When Ba2SrTeO6 (space group R-3, No. 148) is calculated with diffusion Monte Carlo on cohesion (with LDA's fixed nodes, against r2SCAN), the correction by diffusion Monte Carlo to the cohesive energy is -0.17 eV per atom.

When Sr2Ca2P2O (space group I4/mmm, No. 139) is calculated with diffusion Monte Carlo on cohesion (with LDA's fixed nodes, against r2SCAN), the correction by diffusion Monte Carlo to the cohesive energy is -0.16 eV per atom.

When As4S5 (space group P21/m) is calculated with diffusion Monte Carlo on cohesion (with LDA's fixed nodes, against r2SCAN+rVV10), the correction by diffusion Monte Carlo to the cohesive energy is -0.16 eV per atom.

When MgAl10O16 (space group R3m, No. 160) is calculated with diffusion Monte Carlo on cohesion (with LDA's fixed nodes, against r2SCAN), the correction by diffusion Monte Carlo to the cohesive energy is 0.01 eV per atom.

When Na2SrSiS4 (space group I-42m, No. 121) is calculated with diffusion Monte Carlo on cohesion (with LDA's fixed nodes, against r2SCAN), the correction by diffusion Monte Carlo to the cohesive energy is -0.02 eV per atom.

We ran diffusion Monte Carlo on cohesion (with LDA's fixed nodes, against r2SCAN) on Ca3P14 (space group P21/c, No. 14) and found that its correction by diffusion Monte Carlo to the cohesive energy is -0.11 eV per atom.

When Rb2S5 (space group P212121, No. 19) is calculated with diffusion Monte Carlo on cohesion (with LDA's fixed nodes, against r2SCAN), the correction by diffusion Monte Carlo to the cohesive energy is -0.06 eV per atom.

We ran diffusion Monte Carlo on cohesion (with LDA's fixed nodes, against r2SCAN) on CaMg2N2 (space group P-3m1, No. 164) and found that its correction by diffusion Monte Carlo to the cohesive energy is -0.14 eV per atom.

When Ba4SrO5 (space group R-3m, No. 166) is calculated with diffusion Monte Carlo on cohesion (with LDA's fixed nodes, against r2SCAN), the correction by diffusion Monte Carlo to the cohesive energy is -0.14 eV per atom.

We ran diffusion Monte Carlo on cohesion (with LDA's fixed nodes, against r2SCAN) on Ba2H3Br (space group P-3m1) and found that its correction by diffusion Monte Carlo to the cohesive energy is 0.09 eV per atom.

We ran diffusion Monte Carlo on cohesion (with LDA's fixed nodes, against r2SCAN) on Rb3OCl (space group Pnma, No. 62) and found that its correction by diffusion Monte Carlo to the cohesive energy is 0.07 eV per atom.

When MgBeSi2P4 (space group I-4, No. 82) is calculated with diffusion Monte Carlo on cohesion (with LDA's fixed nodes, against r2SCAN), the correction by diffusion Monte Carlo to the cohesive energy is -0.07 eV per atom.

When LiSrP (space group P63/mmc, No. 194) is calculated with diffusion Monte Carlo on cohesion (with LDA's fixed nodes, against r2SCAN), the correction by diffusion Monte Carlo to the cohesive energy is -0.02 eV per atom.

When CsBeAsO4 (space group Pna21, No. 33) is calculated with diffusion Monte Carlo on cohesion (with LDA's fixed nodes, against r2SCAN), the correction by diffusion Monte Carlo to the cohesive energy is -0.01 eV per atom.

We ran diffusion Monte Carlo on cohesion (with LDA's fixed nodes, against r2SCAN+rVV10) on SrMg2N2 (space group P-3m1, No. 164) and found that its correction by diffusion Monte Carlo to the cohesive energy is -0.24 eV per atom.

When AlSb is calculated with diffusion Monte Carlo on cohesion (with LDA's fixed nodes, against r2SCAN), the correction by diffusion Monte Carlo to the cohesive energy is 0.02 eV per atom.